First-principles data

| Crystal | Symmetry | Theory | Remark | Energy of formation [eV/atom] | observed |
|---|---|---|---|---|---|
| TlGaSeTe | R3m | DFT (LDA) | doubtful: it includes the strain energy of another functional's geometry | -0.2 | - |
| Co-In compound CoIn3 | P4_2/mnm | SevenNet-l3i5 (machine-learned potential) | - | 0.0 | - |
| ZrC2O6 | C222 | MACE-MPA-0 (machine-learned potential) | - | -1.7 | - |
| LuAl3O6 (lutetium aluminum oxide) | R3 | SevenNet-l3i5 (machine-learned potential) | - | -3.1 | - |
| Hf2MoCN2 | P3m1 | DFT-PBEsol | - | -1.3 | - |
| LaBiGa2O6 | P-3m1 | DFT-PBE | - | -2.0 | - |
| BiInGa2O6 (bismuth indium gallium oxide) | R3 | SevenNet-l3i5 (machine-learned potential) | - | -1.5 | - |
| VCrN2 (vanadium chromium nitride) | P4/mmm | SevenNet-l3i5 (machine-learned potential) | - | -0.7 | - |
| Ga2InN3 (gallium indium nitride) | R3 | r²SCAN+D3(BJ) | doubtful: it includes the strain energy of another functional's geometry | -0.4 | - |
| forsterite (Mg2SiO4) | Pnma | DFT-r2SCAN | - | -3.1 | formation enthalpy = -2178 kJ/mol (forsterite, 298 K) |
| W3MoS8 (tungsten molybdenum sulfide) | Pmm2 | DFT-PBE | doubtful: it includes the strain energy of another functional's geometry | -0.9 | - |
| GaSbP2 | P-4m2 | DFT-PBEsol | - | 0.2 | - |
| CaCdSi2O6 | C2/c | DFT-r2SCAN | - | -2.8 | - |
| PtNi3GeSi3 | Pm | DFT-r2SCAN | doubtful: it includes the strain energy of another functional's geometry | -0.5 | - |
| LiZrC4 (lithium zirconium carbide) | P-1 | DFT-PBEsol | - | 0.3 | - |
| BaCaZr2O6 (barium calcium zirconium oxide) | Pm | DFT-PBE | doubtful: it includes the strain energy of another functional's geometry | -3.2 | - |